DFT results

Sr6N3HI2 in P-3m1 by r2SCAN+rVV10 => field gradient Vzz (H) 0.00 ×10²¹ V/m², field gradient Vzz (I) 19.6 ×10²¹ V/m², field gradient's asymmetry (I) 0.00, quadrupole coupling size (I) 326 MHz, highest NQR line (I) 97.9 MHz
K3Ir(CN)6 in No. 60 by r2SCAN => electron density of states mass 4.1 m_e, effective density of conduction states at 300 K 2.1e+20 per cm³, distance to the next conduction band 0.00 eV, hole mass 8.5 m_e, hole density of states mass 9.8 m_e, effective density of valence states at 300 K 7.7e+20 per cm³